## tetragonal ordered Mg0.5Cd0.5SiAs2 (space group I-4), -2.4% uniaxial deformation along [110]
hybrid DFT (HSE06) results
theoretical electronic band gap: 2.0 eV

## tetragonal Cu1 Pt2 Zn1 (space group I4/mmm)
OFR2 results
theoretical electronic band gap: 0.0 eV

## tetragonal Ag1 O4 Sc1 Sn1 (space group I-4)
DFT (r2SCAN) results
theoretical electronic band gap: 1.7 eV

## tetragonal Li1 O4 Rb1 W1 (space group I-4)
GW (G0W0@r2SCAN) results
theoretical electronic band gap: 7.1 eV